DFT results

| Formula | System | Functional | Remark | Result |
|---|---|---|---|---|
| AlHCl2* dissociation to AlHCl* + Cl* at the (0001) surface of ruthenium | - | harmonic transition-state theory on RPBE//rev-vdW-DF2 | the saddle is mainly another motion than the bond's breaking | log10 of the forward rate coefficient in s⁻¹ at 200 °C 11.2; log10 of the forward rate coefficient in s⁻¹ at 300 °C 11.4; log10 of the forward rate coefficient in s⁻¹ at 400 °C 11.5; log₁₀(k_−1/s⁻¹), reverse step, per site with θ = 1 for each reacting adsorbate, T = 300 °C 9.3; log10 of the reactive uptake coefficient per gas-surface collision at T = 300 °C 0.0 |
| formation of SiH3* and HF* from SiH4* and F* on the Si-terminated (011) facet of IrSi (unit cell with b < a < c) | - | harmonic transition-state theory on optB88-vdW//rev-vdW-DF2 | the same calculation in rev-vdW-DF2 missed its lab check on barriers | log10 of the site-normalized forward rate constant in s⁻¹ at unit coverages, 200 °C -7.2; log10 of the site-normalized forward rate constant in s⁻¹ at unit coverages, 300 °C -3.9; log10 of the site-normalized forward rate constant in s⁻¹ at unit coverages, 400 °C -1.6; log₁₀(k_−1/s⁻¹), reverse step, per site with θ = 1 for each reacting adsorbate, T = 300 °C 0.2 |
| loss of one Br atom from adsorbed SiBr2 to the surface, forming SiBr* and Br*, on Si-terminated WSi2(112) in the tetragonal phase | - | harmonic transition-state theory on optB88-vdW//rev-vdW-DF2 | the same calculation in rev-vdW-DF2 missed its lab check on barriers | log10 of the forward rate coefficient in s⁻¹ at 200 °C 10.4; log10 of the forward rate coefficient in s⁻¹ at 300 °C 10.7; log10 of the forward rate coefficient in s⁻¹ at 400 °C 11.0; log₁₀(k_−1/s⁻¹), reverse step, per site with θ = 1 for each reacting adsorbate, T = 300 °C 8.1; log10 of the reactive uptake coefficient per gas-surface collision at T = 300 °C 0.0 |
| surface reaction IrCl(CO)3(ads) + AlH2(ads) → Ir(CO)3(ads) + AlH2Cl(ads) on Ir(111) | - | harmonic transition-state theory on RPBE//rev-vdW-DF2 | a bond is so stretched that an adsorbate may be little more than its pieces | log10 of the site-normalized forward rate constant in s⁻¹ at unit coverages, 200 °C 9.0; log10 of the site-normalized forward rate constant in s⁻¹ at unit coverages, 300 °C 9.6; log10 of the site-normalized forward rate constant in s⁻¹ at unit coverages, 400 °C 10.1; log₁₀(k_−1/s⁻¹), reverse step, per site with θ = 1 for each reacting adsorbate, T = 300 °C -6.5 |
| reaction Ta(cyclo[CCHCHCHCH])* → Ta* + cyclo[CCHCHCHCH]* on N-terminated ε-TaN(10-11) | - | harmonic transition-state theory on r²SCAN+rVV10//rev-vdW-DF2 | the same calculation in rev-vdW-DF2 missed its lab check on barriers; a much lower path may exist | log10 of the forward rate coefficient in s⁻¹ at 200 °C -14.2; log10 of the forward rate coefficient in s⁻¹ at 300 °C -9.4; log10 of the forward rate coefficient in s⁻¹ at 400 °C -5.9; log₁₀(k_−1/s⁻¹), reverse step, per site with θ = 1 for each reacting adsorbate, T = 300 °C 0.2 |
| loss of one I atom from adsorbed TiNI2 to the N/Ti-terminated TiN(100) surface, leaving TiNI* and I* | - | harmonic transition-state theory on r²SCAN+rVV10//rev-vdW-DF2 | the same calculation in rev-vdW-DF2 missed its lab check on barriers; the saddle has no imaginary mode on a rigid slab | log10 of the forward rate coefficient in s⁻¹ at 200 °C -1.2; log10 of the forward rate coefficient in s⁻¹ at 300 °C 1.2; log10 of the forward rate coefficient in s⁻¹ at 400 °C 2.9; log₁₀(k_−1/s⁻¹), reverse step, per site with θ = 1 for each reacting adsorbate, T = 300 °C 8.1 |
| the reaction Al(CH3)I* → Al(CH3)* + I* on Mo(110) | - | harmonic transition-state theory on RPBE//rev-vdW-DF2 | an adsorbate has partly split; a pose with a barely broken bond is lower; an earlier saddle may be higher | log10 of the forward rate coefficient in s⁻¹ at 200 °C 13.0; log10 of the forward rate coefficient in s⁻¹ at 300 °C 13.0; log10 of the forward rate coefficient in s⁻¹ at 400 °C 13.0 |
| elementary step CH3CCH* → CH3CC* + H* on the Si-terminated (011) surface of PtSi (axes b < a < c) | - | harmonic transition-state theory on rev-vdW-DF2 | this method missed its lab check on barriers | log10 of the forward rate coefficient in s⁻¹ at 200 °C -5.1; log10 of the forward rate coefficient in s⁻¹ at 300 °C -1.7; log10 of the forward rate coefficient in s⁻¹ at 400 °C 0.8; log₁₀(k_−1/s⁻¹), reverse step, per site with θ = 1 for each reacting adsorbate, T = 300 °C 0.5; log10 of the reactive uptake coefficient per gas-surface collision at T = 300 °C -0.3 |
| elementary step Al(N(CH3)2)2(Me-amd)* → Al(N(CH3)2)2* + Me-amd* on the mixed Al/Rh termination of RhAl(110) | Me-amd: N,N'-dimethylacetamidinate | harmonic transition-state theory on optB88-vdW//rev-vdW-DF2 | the same calculation in rev-vdW-DF2 missed its lab check on barriers; the barrier may be far too high, as the path may not begin at the reactant's lowest pose | log10 of the forward rate coefficient in s⁻¹ at 200 °C 9.3; log10 of the forward rate coefficient in s⁻¹ at 300 °C 10.1; log10 of the forward rate coefficient in s⁻¹ at 400 °C 10.7; log₁₀(k_−1/s⁻¹), reverse step, per site with θ = 1 for each reacting adsorbate, T = 300 °C 8.4; log10 of the reactive uptake coefficient per gas-surface collision at T = 300 °C 0.0 |
| dissociation of CH3N* into CH2N* and H* on Si-terminated hexagonal MoSi2(10-11) | - | harmonic transition-state theory on rev-vdW-DF2 | this method missed its lab check on barriers | log10 of the forward rate coefficient in s⁻¹ at 200 °C 5.0; log10 of the forward rate coefficient in s⁻¹ at 300 °C 6.4; log10 of the forward rate coefficient in s⁻¹ at 400 °C 7.3; log₁₀(k_−1/s⁻¹), reverse step, per site with θ = 1 for each reacting adsorbate, T = 300 °C 8.2 |
| loss of one H atom from adsorbed CH2CCCHCHCH to the Al/Ir-terminated IrAl(110) surface, leaving CH2CCCHCHC* and H* | - | harmonic transition-state theory on r²SCAN+rVV10//rev-vdW-DF2 | the same calculation in rev-vdW-DF2 missed its lab check on barriers | log10 of the forward rate coefficient in s⁻¹ at 200 °C 3.6; log10 of the forward rate coefficient in s⁻¹ at 300 °C 5.3; log10 of the forward rate coefficient in s⁻¹ at 400 °C 6.5; log₁₀(k_−1/s⁻¹), reverse step, per site with θ = 1 for each reacting adsorbate, T = 300 °C 5.1 |
| CH3CHOH* dissociation to CH3CHO* + H* at the (0001) surface of cobalt | - | harmonic transition-state theory on r²SCAN+rVV10//rev-vdW-DF2 | the same calculation in rev-vdW-DF2 missed its lab check on barriers | log10 of the forward rate coefficient in s⁻¹ at 200 °C 8.0; log10 of the forward rate coefficient in s⁻¹ at 300 °C 9.0; log10 of the forward rate coefficient in s⁻¹ at 400 °C 9.7; log₁₀(k_−1/s⁻¹), reverse step, per site with θ = 1 for each reacting adsorbate, T = 300 °C 1.2 |
| dissociation of adsorbed CH3N(CH3)CH2CH2NCH3 into CH3N(CH3)CH2CH2NCH2* and H* on Si-terminated CoSi2(111) | - | harmonic transition-state theory on r²SCAN+rVV10//rev-vdW-DF2 | the same calculation in rev-vdW-DF2 missed its lab check on barriers | log10 of the forward rate coefficient in s⁻¹ at 200 °C 0.9; log10 of the forward rate coefficient in s⁻¹ at 300 °C 3.1; log10 of the forward rate coefficient in s⁻¹ at 400 °C 4.6; log₁₀(k_−1/s⁻¹), reverse step, per site with θ = 1 for each reacting adsorbate, T = 300 °C 5.5 |
| loss of one H atom from adsorbed H2O to the Al/Ni-terminated NiAl(110) surface, leaving OH* and H* | - | harmonic transition-state theory on r²SCAN+rVV10//rev-vdW-DF2 | the same calculation in rev-vdW-DF2 missed its lab check on barriers | log10 of the forward rate coefficient in s⁻¹ at 200 °C 7.6; log10 of the forward rate coefficient in s⁻¹ at 300 °C 8.4; log10 of the forward rate coefficient in s⁻¹ at 400 °C 9.0; log₁₀(k_−1/s⁻¹), reverse step, per site with θ = 1 for each reacting adsorbate, T = 300 °C 2.6; log10 of the reactive uptake coefficient per gas-surface collision at T = 300 °C -1.5 |
| the reaction H2* → 2 H* on Al-terminated Al3Ta(110) | - | harmonic transition-state theory on RPBE//rev-vdW-DF2 | - | log10 of the forward rate coefficient in s⁻¹ at 200 °C -0.6; log10 of the forward rate coefficient in s⁻¹ at 300 °C 1.2; log10 of the forward rate coefficient in s⁻¹ at 400 °C 2.5; log₁₀(k_−1/s⁻¹), reverse step, per site with θ = 1 for each reacting adsorbate, T = 300 °C 6.5; log10 of the reactive uptake coefficient per gas-surface collision at T = 300 °C -10.9 |
| the reaction AlBrI2* → AlI2* + Br* on Al-terminated Al3Ti(110) | - | harmonic transition-state theory on r²SCAN+rVV10//rev-vdW-DF2 | the same calculation in rev-vdW-DF2 missed its lab check on barriers | log10 of the forward rate coefficient in s⁻¹ at 200 °C 11.5; log10 of the forward rate coefficient in s⁻¹ at 300 °C 11.7; log10 of the forward rate coefficient in s⁻¹ at 400 °C 11.8; log₁₀(k_−1/s⁻¹), reverse step, per site with θ = 1 for each reacting adsorbate, T = 300 °C 11.7; log10 of the reactive uptake coefficient per gas-surface collision at T = 300 °C 0.0 |
| the reaction cyclo[CCH2CH2CH(O)CHCH2CH2CH]* → cyclo[CCH(O)CH2CH2CCHCH2CH2]* + H* on Rh(111) | - | harmonic transition-state theory on optB88-vdW//rev-vdW-DF2 | the same calculation in rev-vdW-DF2 missed its lab check on barriers | log10 of the forward rate coefficient in s⁻¹ at 200 °C 11.5; log10 of the forward rate coefficient in s⁻¹ at 300 °C 11.8; log10 of the forward rate coefficient in s⁻¹ at 400 °C 12.0; log₁₀(k_−1/s⁻¹), reverse step, per site with θ = 1 for each reacting adsorbate, T = 300 °C 7.9 |
| the reaction Al(acac)Cl2* → Al(acac)Cl* + Cl* on Al/Co-terminated CoAl(110) | acac: acetylacetonate | harmonic transition-state theory on rev-vdW-DF2 | this method missed its lab check on barriers; the saddle has no imaginary mode on a rigid slab | log10 of the forward rate coefficient in s⁻¹ at 200 °C 9.1; log10 of the forward rate coefficient in s⁻¹ at 300 °C 9.7; log10 of the forward rate coefficient in s⁻¹ at 400 °C 10.0; log10 of the reactive uptake coefficient per gas-surface collision at T = 300 °C 0.0 |
| dissociation of adsorbed CCCCC into adsorbed CCC and C2 on the Si-terminated NbSi2(10-12) surface | - | harmonic transition-state theory on optB88-vdW//rev-vdW-DF2 | the same calculation in rev-vdW-DF2 missed its lab check on barriers; the surface itself rearranges | log10 of the forward rate coefficient in s⁻¹ at 200 °C 3.7; log10 of the forward rate coefficient in s⁻¹ at 300 °C 5.3; log10 of the forward rate coefficient in s⁻¹ at 400 °C 6.5; log₁₀(k_−1/s⁻¹), reverse step, per site with θ = 1 for each reacting adsorbate, T = 300 °C 1.4 |
| CH2C(CH2)NH2* → CH2C(CH)NH2* + H* on the Mo/N-terminated β-Mo2N(001) surface | - | harmonic transition-state theory on RPBE//rev-vdW-DF2 | the program warned about an electronic state | log10 of the forward rate coefficient in s⁻¹ at 200 °C 7.8; log10 of the forward rate coefficient in s⁻¹ at 300 °C 8.6; log10 of the forward rate coefficient in s⁻¹ at 400 °C 9.2; log₁₀(k_−1/s⁻¹), reverse step, per site with θ = 1 for each reacting adsorbate, T = 300 °C 6.3 |
| reaction Cu(cyclo[CCHCHCHCH])* → Cu* + cyclo[CCHCHCHCH]* on Al-terminated θ-CuAl2(001) | - | harmonic transition-state theory on RPBE//rev-vdW-DF2 | the saddle has no imaginary mode on a rigid slab; the surface itself rearranges | log10 of the forward rate coefficient in s⁻¹ at 200 °C 10.8; log10 of the forward rate coefficient in s⁻¹ at 300 °C 11.1; log10 of the forward rate coefficient in s⁻¹ at 400 °C 11.3 |
| SiClN(C(CH3)(NCH3))(CH3)* + Cl* formation from SiCl2N(C(CH3)(NCH3))(CH3)* on (111)-oriented, Ni/Si-terminated NiSi | - | harmonic transition-state theory on optB88-vdW//rev-vdW-DF2 | the same calculation in rev-vdW-DF2 missed its lab check on barriers | log10 of the forward rate coefficient in s⁻¹ at 200 °C 8.8; log10 of the forward rate coefficient in s⁻¹ at 300 °C 9.8; log10 of the forward rate coefficient in s⁻¹ at 400 °C 10.6; log₁₀(k_−1/s⁻¹), reverse step, per site with θ = 1 for each reacting adsorbate, T = 300 °C 7.2 |
| dissociation of adsorbed SiBrI into SiBr* and I* on Si-terminated TaSi2(10-12) | - | harmonic transition-state theory on r²SCAN+rVV10//rev-vdW-DF2 | the same calculation in rev-vdW-DF2 missed its lab check on barriers | log10 of the forward rate coefficient in s⁻¹ at 200 °C 12.3; log10 of the forward rate coefficient in s⁻¹ at 300 °C 12.4; log10 of the forward rate coefficient in s⁻¹ at 400 °C 12.4 |
| elementary step Si3H8* + F* → SiH3SiH2SiH2* + HF* on C49-phase TiSi2(021) with Si termination (axis order a < c < b) | - | harmonic transition-state theory on r²SCAN+rVV10//rev-vdW-DF2 | the same calculation in rev-vdW-DF2 missed its lab check on barriers; an adsorbate has partly split; the surface itself rearranges; a lower path, on which other bonds change too, may exist; a much lower path may exist | log10 of the site-normalized forward rate constant in s⁻¹ at unit coverages, 200 °C -13.0; log10 of the site-normalized forward rate constant in s⁻¹ at unit coverages, 300 °C -8.4; log10 of the site-normalized forward rate constant in s⁻¹ at unit coverages, 400 °C -5.1 |
| the reaction WO2Cl2* + BH2* → WO2Cl* + BH2Cl* on W(110) | - | harmonic transition-state theory on rev-vdW-DF2 | this method missed its lab check on barriers; a pose with a barely broken bond is lower; an earlier saddle may be higher | log10 of the site-normalized forward rate constant in s⁻¹ at unit coverages, 200 °C 6.1; log10 of the site-normalized forward rate constant in s⁻¹ at unit coverages, 300 °C 7.2; log10 of the site-normalized forward rate constant in s⁻¹ at unit coverages, 400 °C 7.9 |
| the reaction CH3CH2CH2CH3* → CH3CH2CH2CH2* + H* on Al/Sc-terminated Al3Sc(111) | - | harmonic transition-state theory on RPBE//rev-vdW-DF2 | the reactant is unbound in this method, so this means little | log10 of the forward rate coefficient in s⁻¹ at 200 °C -2.6; log10 of the forward rate coefficient in s⁻¹ at 300 °C 0.0; log10 of the forward rate coefficient in s⁻¹ at 400 °C 1.8 |
| N(CH3)2* → CH3NCH2* + H* step on the Si-terminated RhSi(011) slab (MnP prototype, axes b < a < c) | - | harmonic transition-state theory on rev-vdW-DF2 | this method missed its lab check on barriers | log10 of the forward rate coefficient in s⁻¹ at 200 °C 4.8; log10 of the forward rate coefficient in s⁻¹ at 300 °C 6.1; log10 of the forward rate coefficient in s⁻¹ at 400 °C 7.0; log₁₀(k_−1/s⁻¹), reverse step, per site with θ = 1 for each reacting adsorbate, T = 300 °C 10.3 |
| loss of one F atom from adsorbed SiF4 to the Si/Ti-terminated Ti5Si3(0001) surface, leaving SiF3* and F* | - | harmonic transition-state theory on rev-vdW-DF2 | this method missed its lab check on barriers; the program warned about an electronic state; the barrier may be too low, as DFT didn't follow the whole path | log10 of the forward rate coefficient in s⁻¹ at 200 °C 12.0; log10 of the forward rate coefficient in s⁻¹ at 300 °C 12.1; log10 of the forward rate coefficient in s⁻¹ at 400 °C 12.3; log₁₀(k_−1/s⁻¹), reverse step, per site with θ = 1 for each reacting adsorbate, T = 300 °C -1.2; log10 of the reactive uptake coefficient per gas-surface collision at T = 300 °C 0.0 |
| the reaction CH2CHCHCHCHCHCC* → CHCHCHCHCHCHCC* + H* on Cu(111) | - | harmonic transition-state theory on rev-vdW-DF2 | this method missed its lab check on barriers | log10 of the forward rate coefficient in s⁻¹ at 200 °C -0.3; log10 of the forward rate coefficient in s⁻¹ at 300 °C 2.0; log10 of the forward rate coefficient in s⁻¹ at 400 °C 3.6; log₁₀(k_−1/s⁻¹), reverse step, per site with θ = 1 for each reacting adsorbate, T = 300 °C 7.0 |